With DFT (r2SCAN), we obtain for N on Si's site with added H near the interface of nitrided SiO2 on Si(001) (at a depth of 7.6 Å in the Si from interface 1) (remark: one site in one model; one charge is only metastable; the passivant doesn't stay bonded at the defect; the same calculation in HSE06 missed its lab check) a transition level above valence band of Si (+1/0) of -0.57 eV.
With HISS, we obtain for an O vacancy near the interface of HfO2/SiO2 on Si(001) (model 2) (2.6 Å into the amorphous SiO2 from interface 1, the upper (001) face of silicon against SiO2) (remark: one site in one model; one charge is only metastable; the same calculation in HSE06 missed its lab check) a transition level above valence band of Si (+2/+1) of -0.59 eV, a transition level above valence band of Si (+2/0) of -0.79 eV and a transition level above valence band of Si (+1/0) of -0.98 eV.
With TASK, we obtain for interstitial H in the Si3N4/Si(111) interface region (Δz = 0.3 Å into Si from interface 1, 1 N bonded in the +1 state, 1 Si in the -1 state) (remark: one site in one model; one charge is only metastable; the same calculation in HSE06 missed its lab check) a transition level above valence band of Si (0/-1) of 1.19 eV.